Calculated properties

formula	case	functional	remark	optical transition level for charge -2 → -1 above E$_V$ of 4H-SiC [eV]	Franck-Condon shift in the final state of the -2 → -1 charge transition [eV]	mass-weighted distortion ΔQ (-1/-2) [amu^½ Å]
C_i near the SiO$_2$/4H-SiC(11$\bar{2}$0) interface	1.3 Å into the amorphous SiO2 from interface 2, bonded to 1 C + 1 H + 1 O + 1 Si at charge +2, bonded to 1 O + 2 Si at charge -2	hybrid DFT (HSE06)	one site in one model; one charge is only metastable; includes a wider rearrangement of the stack; this method missed its lab check	3.00	0.82	1.5